First-principles data

Sn3Zn4PbO12 (space group P1, no. 1); r²SCAN+rVV10; formation energy: -1.68 eV/atom
PtLi (space group P-6m2, no. 187); DFT (PBE); magnetic moment: 0.00 μB/atom
Si: silicon with 1 B and 2 Zn added, and 1 Si removed, in charge state +1, structure 0fc5f7; our DFT code (PBEsol); energy from the start: -0.36 eV
PdMgAs (111) (space group F-43m, no. 216); learned potential, on a structure that it relaxed and DFT didn't; adsorption energy of C by a learned potential, which relaxed the structure: 3.52 eV; adsorption energy of CH3 by a learned potential, which relaxed the structure: 0.10 eV; adsorption energy of C less that of CH3 by a learned potential, which relaxed the structure: 3.43 eV
PtIr2Hf (space group C2/m, no. 12); r2SCAN meta-GGA; volume: 15.5 Å³/atom
+1% strained surface of H3C–Si–NH–Si–OCH3 dimers; DFT (PBE); strain and crowding energy: 0.46 eV per dimer; ionisation energy: 3.46 eV
m-Ni4B3; r2SCAN meta-GGA; formation energy: -0.28 eV/atom [measured: Ni4B3 (orthorhombic, Pnma): formation enthalpy = -179.1 kJ/mol (298 K)]
B-doped SiGe (7% Ge, [B] = 10^18.55 cm⁻³) grown at 450 °C; VASP (PBEsol with hybrid band edges); log10 of the holes per cm³: 18.55; acceptor level: 0.0260 eV; supersaturation: 0.274 eV
Ga5Ge3Te4 (space group Pmn21); r²SCAN+rVV10; exfoliation energy: 18.4 meV/Å²; exfoliation energy without the dispersion term: 4.9 meV/Å²
SnGeO3 (space group R-3); vdW-DF3-opt2; magnetic moment: 0.00 μB/atom
10^20.6 cm⁻³ Nb-doped MoSe2 from growth at 1100 °C and anion share 0.8; our DFT code (r²SCAN) (remark: an upper limit); log10 of the compensating charge per cm³: 12
half-Heusler lanthanum platinum bismuthide (100) (space group F-43m, no. 216); DFT (PBE); work function: 3.68 eV
Sr2Ca9O11 (space group P-1); r2SCAN meta-GGA; density: 3.73 g/cm³; energy above competing phases: 20 meV/atom; cohesive energy: 5.59 eV/atom
ScTe5 (space group Cmcm); r²SCAN+rVV10; density: 5.63 g/cm³; energy above competing phases: 60 meV/atom; cohesive energy: 3.33 eV/atom; states at Fermi level: 0.26 per eV per atom
Eu2H3Br (space group P-3m1); r2SCAN meta-GGA; volume: 16.8 Å³/atom
Ni2BaGe2 (103) (space group I4/mmm, no. 139), spin-restricted; DFT (PBE); work function: 3.22 eV